## Sc$_{3}$GaO (scandium gallium oxide) (C2/m, monoclinic)
r2SCAN results
lightness in the CIE L*a*b* color space: 75
color coordinate a*: 0.00
CIE b*: 3
metric chroma C*$_{ab}$: 3

## Sr-Mg-Rh compound SrMgRh (P-62m, hexagonal)
r2SCAN results
lightness in the CIE L*a*b* color space: 78
color coordinate a*: 2
CIE b*: -2
metric chroma C*$_{ab}$: 3

## Nd-Zn-Sn compound NdZnSn (P6$_{3}$/mmc, hexagonal)
r2SCAN results
lightness in the CIE L*a*b* color space: 75
color coordinate a*: 4
CIE b*: -1
metric chroma C*$_{ab}$: 4

## Ti$_{6}$RhP$_{2}$ (titanium rhodium phosphide) (P-62m, hexagonal)
r2SCAN results
lightness in the CIE L*a*b* color space: 80
color coordinate a*: 2
CIE b*: 7
metric chroma C*$_{ab}$: 7

## Ti2CuZn (Fm-3m)
r2SCAN results
lightness in the CIE L*a*b* color space: 77
color coordinate a*: -4
CIE b*: 3
metric chroma C*$_{ab}$: 5

## C$_{18}$H$_{8}$N$_{5}$S$_{2}$ (P2$_{1}$/m, monoclinic)
r²SCAN+rVV10 results
lightness in the CIE L*a*b* color space: 54
color coordinate a*: 8
CIE b*: 21
metric chroma C*$_{ab}$: 23

## Nb-Co-Ni compound NbCo$_{4}$Ni (F-43m, cubic)
r2SCAN results
lightness in the CIE L*a*b* color space: 82
color coordinate a*: -3
CIE b*: 5
metric chroma C*$_{ab}$: 6

## Hf-Ta-Mo compound HfTa$_{4}$Mo (C2/m, monoclinic)
r2SCAN results
lightness in the CIE L*a*b* color space: 77
color coordinate a*: 3
CIE b*: 4
metric chroma C*$_{ab}$: 5

## Hf-In-Al compound Hf$_{9}$InAl$_{2}$ (P4/mmm, tetragonal)
r2SCAN results
lightness in the CIE L*a*b* color space: 82
color coordinate a*: -1
CIE b*: 5
metric chroma C*$_{ab}$: 5

## β-diantimony tritelluride (C2/m, monoclinic)
r²SCAN+rVV10 results
lightness in the CIE L*a*b* color space: 92
color coordinate a*: 0.00
CIE b*: -2
metric chroma C*$_{ab}$: 2

## La-Co-Au compound La$_{2}$CoAu (Amm2, orthorhombic)
r2SCAN results
lightness in the CIE L*a*b* color space: 80
color coordinate a*: 1
CIE b*: 4
metric chroma C*$_{ab}$: 4

## Heusler LaAg$_{2}$In
r2SCAN results
lightness in the CIE L*a*b* color space: 80
color coordinate a*: 2
CIE b*: 22
metric chroma C*$_{ab}$: 22

## MoCoP$_{2}$ (molybdenum cobalt phosphide) (P6$_{3}$/mmc, hexagonal)
r2SCAN results
lightness in the CIE L*a*b* color space: 73
color coordinate a*: 7
CIE b*: -4
metric chroma C*$_{ab}$: 8

## Ti-W-Cr compound TiWCr (I4mm, tetragonal)
r2SCAN results
lightness in the CIE L*a*b* color space: 81
color coordinate a*: 0.00
CIE b*: 0.00
metric chroma C*$_{ab}$: 1

## La3Pt2P4 (C2/m)
r2SCAN results
lightness in the CIE L*a*b* color space: 69
color coordinate a*: 3
CIE b*: 1
metric chroma C*$_{ab}$: 3

## Y-Rh-Pd compound Y$_{4}$RhPd$_{3}$ (Pmm2, orthorhombic)
r2SCAN results
lightness in the CIE L*a*b* color space: 77
color coordinate a*: 0.00
CIE b*: 4
metric chroma C*$_{ab}$: 4

## Pa-Ir-Al compound PaIrAl (P-62m, hexagonal)
r2SCAN results
lightness in the CIE L*a*b* color space: 76
color coordinate a*: 1
CIE b*: 4
metric chroma C*$_{ab}$: 4

## Ca-Au-Zn compound Ca$_{5}$AuZn$_{2}$ (I4/mcm, tetragonal)
r2SCAN results
lightness in the CIE L*a*b* color space: 87
color coordinate a*: 0.00
CIE b*: -1
metric chroma C*$_{ab}$: 1

## Pd2AuO4 (I41/a)
r2SCAN results
lightness in the CIE L*a*b* color space: 67
color coordinate a*: -1
CIE b*: 0.00
metric chroma C*$_{ab}$: 1

## Ag-Al compound AgAl (R-3m, rhombohedral)
r2SCAN results
lightness in the CIE L*a*b* color space: 91
color coordinate a*: 1
CIE b*: 0.00
metric chroma C*$_{ab}$: 1

## Nb-Zn-Al compound Nb$_{2}$ZnAl$_{3}$ (P6$_{3}$/mmc, hexagonal)
r2SCAN results
lightness in the CIE L*a*b* color space: 77
color coordinate a*: 1
CIE b*: 1
metric chroma C*$_{ab}$: 2

## Mg3Cu2AgIn3 (P-62m)
r2SCAN results
lightness in the CIE L*a*b* color space: 92
color coordinate a*: -2
CIE b*: -1
metric chroma C*$_{ab}$: 2

## V$_{4}$AuGaC$_{2}$ (vanadium gold gallium carbide) (P-6m2, hexagonal)
r2SCAN results
lightness in the CIE L*a*b* color space: 79
color coordinate a*: 2
CIE b*: 4
metric chroma C*$_{ab}$: 4

## Sr2Au4GeSi3 (P-4m2)
r2SCAN results
lightness in the CIE L*a*b* color space: 77
color coordinate a*: 2
CIE b*: 7
metric chroma C*$_{ab}$: 7